When Ga1 Mg1 Ru1 (space group Pmmm, orthorhombic) is calculated with r²SCAN, the minimum ruthenium–gallium bond distance d_min is 2.50 Å and the minimum magnesium–ruthenium bond distance d_min is 2.73 Å. When F1 Fe1 Rh1 (space group P2/m, monoclinic) is calculated with r²SCAN, the minimum iron–fluorine bond distance d_min is 2.04 Å and the minimum iron–rhodium bond distance d_min is 2.51 Å. When Cl8 Hg3 Mg1 (space group R-3m, rhombohedral) is calculated with r²SCAN+rVV10, the minimum magnesium–chlorine bond distance d_min is 2.53 Å and the minimum mercury–chlorine bond distance d_min is 2.65 Å. When Mn4CrTe8 (space group C2/m) is calculated with r²SCAN+rVV10, the minimum manganese–tellurium bond distance d_min is 2.71 Å and the minimum chromium–tellurium bond distance d_min is 2.75 Å. When Bi1 Li1 S4 Sr2 (space group Imma, orthorhombic) is calculated with r²SCAN, the minimum lithium–sulfur bond distance d_min is 2.79 Å, the minimum bismuth–sulfur bond distance d_min is 2.82 Å and the minimum strontium–sulfur bond distance d_min is 2.95 Å. When Hf6 Rh5 Zn1 (space group Immm, orthorhombic) is calculated with r²SCAN, the minimum hafnium–rhodium bond distance d_min is 2.74 Å and the minimum hafnium–zinc bond distance d_min is 2.84 Å. When Al1 Fe1 Mn1 Nb1 (space group F-43m, cubic) is calculated with r²SCAN, the minimum manganese–aluminum bond distance d_min is 2.66 Å, the minimum niobium–iron bond distance d_min is 2.66 Å and the minimum niobium–manganese bond distance d_min is 2.66 Å. When C₃₀H₁₈N₄ (space group P-1, triclinic) is calculated with r²SCAN+rVV10, the minimum carbon–hydrogen bond distance d_min is 1.08 Å, the minimum carbon–nitrogen bond distance d_min is 1.16 Å and the shortest C–C bond length is 1.36 Å. When K2Cu2PdCl6 (space group C2/m) is calculated with r²SCAN+rVV10, the minimum copper–chlorine bond distance d_min is 2.19 Å, the minimum palladium–chlorine bond distance d_min is 2.32 Å and the minimum potassium–chlorine bond distance d_min is 3.09 Å. When Bi1 S2 Zr1 (space group C2/c, monoclinic) is calculated with r²SCAN, the minimum zirconium–sulfur bond distance d_min is 2.57 Å and the minimum bismuth–sulfur bond distance d_min is 2.88 Å. When Ag5Al (space group Cm) is calculated with r²SCAN, the minimum silver–aluminum bond distance d_min is 2.78 Å and the shortest Ag–Ag bond length is 2.83 Å. We ran r²SCAN+rVV10 on RbUSe2Cl (space group P21/m) and found that its minimum uranium–chlorine bond distance d_min is 2.63 Å, its minimum uranium–selenium bond distance d_min is 2.78 Å and its minimum rubidium–chlorine bond distance d_min is 3.22 Å.